crystal	space group	system	functional	remark	result
SnTaSe4	-	2D form, +1% biaxial strain in its plane	PBEsol	-	work function φ 5.43 eV
CuIr	P-6m2	-	PET-OMat-S (machine-learned potential)	-	second-order elastic constant C44 48.47 GPa; VRH Poisson's ratio 0.339; vL (polycrystal) 4.568 km s⁻¹; speed of sound (shear waves, polycrystal) 2.253 km s⁻¹; Debye temperature ΘD from the average sound velocity 316.3 K
ScInN2	R-3m	at 4 GPa	PBEsol	-	atomic volume 11.8 Å3/atom
MnP-type iron arsenide	-	+3% biaxial strain in the (001) plane	PBEsol	-	maximum first-shell bond length around iron 2.449 Å; strain perpendicular to the (001) plane -2.275 %
Mg2Co3Ni3C2	P-4m2	-	PET-OMat-S (machine-learned potential)	without LO-TO splitting	highest Γ-point phonon frequency 678 cm^-1
YTeCl	P63mc	-	PW91	-	hole effective mass (harmonic mean over directions) 0.841 mₑ
ReMoS2Se2	-	2D form, +1.6% biaxial strain in its plane	PBEsol	-	mean density of states in a window of roughly ±0.2 eV centred on EF 0.593 states/eV per atom
W8CoCuSi2	P422	-	PBEsol	-	mean density of states in a window of roughly ±0.4 eV centred on EF 0.587 states/eV per atom; spin polarization around the Fermi energy 0.82 %; largest single-site spin moment (m_max) 0.143 Bohr magnetons